First-principles data

GaIn$_3$O$_6$ [#148] by r2SCAN+rVV10 => calculated smallest direct band-gap energy E$_g$,dir 2.11 eV
Mg2Ga2SeS4 [P-3m1] by HSE06 => calculated smallest direct band-gap energy E$_g$,dir 1.34 eV
Zr$_3$Ca$_2$O$_8$ [#12] by HSE06 => calculated smallest direct band-gap energy E$_g$,dir 5.57 eV, calculated band gap in the presence of spin-orbit coupling 5.46 eV, theoretical density 4.31 g/cm^3, formation energy with respect to competing phases 40 meV atom⁻¹
AlCsF$_4$ [#189] by HSE06 => calculated smallest direct band-gap energy E$_g$,dir 9.51 eV
delafossite RhCuO$_2$ by HSE06 => calculated smallest direct band-gap energy E$_g$,dir 3.01 eV
HfSiO4 [I41/amd] by r2SCAN0 => calculated smallest direct band-gap energy E$_g$,dir 8.88 eV, theoretical density 7.04 g/cm^3, formation energy with respect to competing phases -44 meV atom⁻¹ [expt.: density = 7 g/cm³ (tetragonal, 298 K)]
CrVO4-type InPO$_4$ by HSE06 => calculated smallest direct band-gap energy E$_g$,dir 4.76 eV, calculated band gap in the presence of spin-orbit coupling 4.48 eV, theoretical density 4.73 g/cm^3, formation energy with respect to competing phases -50 meV atom⁻¹ [expt.: band gap = 4.5 eV (orthorhombic), density = 4.9 g/cm³]
Na2Zr(OH)6 [R-3] by HSE06 => calculated smallest direct band-gap energy E$_g$,dir 6.70 eV, calculated band gap in the presence of spin-orbit coupling 6.63 eV
Cr$_2$FeS$_4$ [#12] by HSE06 => calculated smallest direct band-gap energy E$_g$,dir 1.93 eV
K2NiF4-type SnBa$_2$O$_4$ by HSE06 => calculated smallest direct band-gap energy E$_g$,dir 4.81 eV, calculated band gap in the presence of spin-orbit coupling 4.45 eV, theoretical density 6.64 g/cm^3, formation energy with respect to competing phases -31 meV atom⁻¹ [expt.: SnBa2O4 (I4/mmm): density = 6.4 g/cm³ (nanostructure, experimental, nanocrystalline powder, hydrostatic in toluene)]
CaBi4O9 [P2/c] by HSE06 => calculated smallest direct band-gap energy E$_g$,dir 2.37 eV
Ca$_2$K$_2$Si$_2$O$_7$ [#162] by HSE06 => calculated smallest direct band-gap energy E$_g$,dir 6.81 eV